Within r²SCAN+rVV10, Cs2LiPaSe4 (P2/m, No. 10) is found to have an energy of formation of -1.53 eV per atom.
MoCoAs (Pnma, No. 62) was studied in r²SCAN, where its energy of formation equals -0.12 eV per atom.
Within r²SCAN+rVV10, K2Pb2Se2S (C2/m, No. 12) is found to have an energy of formation of -0.88 eV per atom.
Within r²SCAN+rVV10, C17H18O2 (P21) is found to have an energy of formation of -0.13 eV per atom.
Within r²SCAN, Ta4Ru5Ga (P4/mmm, No. 123) is found to have an energy of formation of -0.43 eV per atom.
BaCdSb2 (I4/mmm) was studied in r²SCAN+rVV10, where its energy of formation equals -0.76 eV per atom.
CaAg4Zn8 (I4/mmm, No. 139) was studied in r²SCAN, where its energy of formation equals -0.09 eV per atom.
Within r²SCAN, Ba3CrNp2O9 (P-3m1, No. 164) is found to have an energy of formation of -3.19 eV per atom.
Tl2U3Te6 (C2/m) was studied in r²SCAN+rVV10, where its energy of formation equals -0.87 eV per atom.
Cs3CoCl7 (P21/c) was studied in r²SCAN+U+rVV10, where its energy of formation equals -1.53 eV per atom.
Within r²SCAN, CaNi4Ge6 (I-42m, No. 121) is found to have an energy of formation of -0.26 eV per atom.
MgTa2S4 (Imm2, No. 44) was studied in r²SCAN, where its energy of formation equals -1.33 eV per atom.
PrRu2Si2 (I4/mmm, No. 139) was studied in r²SCAN, where its energy of formation equals -0.93 eV per atom.
Sr2Zn3Ga (Fmmm, No. 69) was studied in r²SCAN, where its energy of formation equals -0.33 eV per atom.
CeSbO4Cl (C2/m, No. 12) was studied in r²SCAN, where its energy of formation equals -2.22 eV per atom.
Within r²SCAN, ZnPt2AuO6 (Cmmm, No. 65) is found to have an energy of formation of -0.67 eV per atom.